Simulation summary

formula  symmetry  case  method  remark  energy of formation [eV per atom]  experiment
GdSn3  P4/mmm  -  r2SCAN meta-GGA  -  -0.4  GdSn3 (AuCu3 type, Pm-3m): formation enthalpy -49.65 kcal/mol, or -0.5383 eV/atom
HfCrC  #62  -  r2SCAN meta-GGA  doubtful: it includes the strain energy of another functional's geometry  -0.3  -
Mn2Sb2Te5  #164  spins ferromagnetic  rev-vdW-DF2  -  0.0  -
AlB5N6  P-6m2  -  PBE+D3(BJ)  doubtful  -0.8  -
NiRu2  Immm  -  PET-OMat-S (machine-learned potential)  -  0.1  -
orthorhombic NiGe  Pnma  -  DFT-LDA  doubtful: it includes the strain energy of another functional's geometry  -0.4  -
HgMn3Te4  #164  spins ferromagnetic  GGA-PBE  -  -0.1  -
Ga5AlBi6  P3m1  -  DFT-LDA  doubtful: it includes the strain energy of another functional's geometry  0.1  -
wurtzite beryllium oxide  #186  -  DFT-LDA  doubtful: it includes the strain energy of another functional's geometry  -3.1  formation enthalpy -609.4 kJ/mol (298 K)
ReWS2Se2  #187  -  PBE+D3(BJ)  -  -0.5  -
zinc-blende ZnS  -  -  GGA-PBEsol  -  -0.9  formation enthalpy -49.2 kcal/mol (zinc blende, 298 K)
NaCoCrO4  #59  -  PBE+U  -  -1.8  -
GeSiN2O  #4  -  MACE-MPA-0 (machine-learned potential)  -  -1.2  -
AuInSn2  #187  -  GGA-PBEsol  -  -0.1  -
hexagonal barium zirconium selenide  -  -  GGA-PBE  doubtful: it includes the strain energy of another functional's geometry  -1.6  -
chalcopyrite CdSnAs2  I-42d  -  PBE+D3(BJ)  -  -0.1  formation enthalpy -60.7 kJ/mol
LiAgF2  #141  -  DFT-LDA  -  -2.0  -
MgZnIn4O8  #216  -  SevenNet-l3i5 (machine-learned potential)  -  -1.7  -
MnFe2Co  #187  -  GGA-PBE  doubtful  0.1  -
SnWSe4  #10  -  r2SCAN meta-GGA  doubtful: it includes the strain energy of another functional's geometry  -0.3  -
Rh5Ni3  #35  -  GGA-PBE  -  0.0  -
KAgI2  P-3m1  -  PET-MAD-S 1.6 (machine-learned potential)  -  -1.1  -
HfSn2S6  -  freestanding sheet  GGA-PBEsol  -  -0.8  -
PtCuAl4  P4/mmm  -  GGA-PBE  -  -0.3  -